clean copper (111) surface, reaction EtSH → SEt* + H* (by S-H scission; EtSH = ethanethiol), 0.88 nm² cell, gas at 10 Pa by transition-state theory on r2SCAN+rVV10 (remark: this method missed its lab check on sticking probabilities) -> Arrhenius parameter E$_{a}$ for the rate constant from the adsorbed state at 250 °C 0.27 eV, log10 of the frequency factor for reaction of the adsorbed molecule in s⁻¹ at 250 °C 13.0, log10(k/s⁻¹) from the adsorbed state at 250 °C 10.4, log10 k$_{r}$ (reverse reaction, k$_{r}$ in s⁻¹) at 250 °C 2.6, base-10 logarithm of the reactive sticking coefficient, 250 °C 0.0
free-standing (101) slab of tetragonal (P42/nmc) HfO$_{2}$ with 5 cation layers, indexed on a 3.6 × 3.6 × 5.2 Å cell, with 4 H2O taken up on each face per 45 Å² cell by one-shot HSE06 on r2SCAN+rVV10 orbitals and geometries (remark: the same calculation in r2SCAN+rVV10 missed its lab check; it may have no barrier to the lower form; only metastable) -> surface energy σ (mean of both faces, relative to the crystal and free H2O at 0 K) -0.29 J/m2, mean H$_{2}$O uptake energy per molecule, relative to the adsorbate-free film (negative if downhill) -1.039 eV
zinc-blende InP [F-43m], interstitial B, charge +1, no free-carrier scattering by PBEsol (partly with r2SCAN force constants) + T-matrix and Boltzmann transport (remark: the same calculation in r2SCAN missed its lab check on dopants that give free carriers; the defect's scattering is probably a little low) -> critical defect density n$_{c}$ for a 10% loss of lattice thermal conductivity (LTC) at 300 K 6.8e+17 cm⁻³, critical defect density n$_{c}$ for a 50% loss of lattice thermal conductivity (LTC) at 300 K 2.5e+19 cm⁻³
a single Cu adatom on one layer of pseudomorphic Rh on Ru(0001) by transition-state theory on RPBE with r2SCAN+rVV10's prefactor (remark: not checked against measurements; the added element's arrangement is assumed; only a scale, as the barrier is under 3 kT) -> per-path rate constant for hopping in the lowest-barrier direction at 100 °C 1.3e+11 s⁻¹, per-path rate constant for hopping in the lowest-barrier direction at 250 °C 2.8e+11 s⁻¹, per-path rate constant for hopping in the lowest-barrier direction at 400 °C 4.3e+11 s⁻¹
electron-induced dipolar dissociation of gaseous YFCl$_{2}$ into Cl⁻ and YFCl⁺ by r2SCAN-D4//ωB97X-D3(BJ) (remark: not checked against measurements) -> thermodynamic threshold energy at 0 K 8.20 eV
Cu2O(100) with 5.6 bridging OH per nm² (a model of copper's native oxide), reaction MoOCl4 → MoOCl3* + Cl*, 1.43 nm² cell by optB88-vdW//r2SCAN+rVV10 (remark: r2SCAN+rVV10 missed its lab check on barriers; a spin crossing wasn't calculated; an electron probably moves on adsorption) -> energy barrier with respect to the adsorbed state 0.57 eV
underdense amorphous InGaZnO$_{4}$ of density 5.24 g/cm³, Zn atom (bonded to 4 O; 3.09 Å from the defect) at an O vacancy holding one H (charge -1; as H on metal; the missing O was bonded to 2 Ga and 1 Zn; nearest metals Ga at 1.8 Å, Ga at 1.9 Å, Zn at 2.4 Å, Zn at 3.1 Å and Zn at 3.3 Å) by r2SCAN meta-GGA (remark: not checked against measurements; a learned potential made the glass; metals trap two of the electrons, and in HSE06 such forms are almost never as stable as charge +1; without the cell's charged background, about 0.2 eV higher per unit of positive charge; with the core hole its sign may differ) -> ΔE$_{B}$(Zn 1s, initial state) with respect to the pristine-film Zn average -0.07 eV, initial-state chemical shift of the Zn 1s XPS binding energy from the same atom's defect-free value 0.14 eV
beta-Si3N4 [P63/m], Cr on Si's site, neutral, 2 unpaired electrons by r2SCAN meta-GGA -> on-site spring constant k$_{min}$ of chromium in the most compliant direction 25.3 eV/Å², on-site IFC of Cr (intermediate axis) 31.8 eV/Å², largest eigenvalue of the on-site force-constant matrix of Cr 33.9 eV/Å²